Simulation summary

PBEsol ΔSCF on HSE06 geometries predicts that a Si atom (bonded to 4 N at 1.69 to 2.03 Å; 2.9 Å from the defect's centre; 5.2 Å into the amorphous Si3N4 from the other interface) at an N vacancy (charge +1; 5.8 Å into the amorphous Si3N4 from the interface) in a stack of Si3N4 capped with SiO2 (remark: atoms' shifts narrowly missed their lab check; one small model of the interface; atoms move off their sites; a lower structure may be missing; the frozen core made Si's shifts 12% too large in test molecules) has a Si 2p chemical shift relative to the same atom in the absence of the defect of 0.53 eV, an initial-state part of the defect-induced Si 2p BE shift (same atom, with vs. without the defect) of 0.66 eV and a final-state (screening) contribution to the Si 2p binding energy shift relative to the same atom in the defect-free structure of -0.13 eV.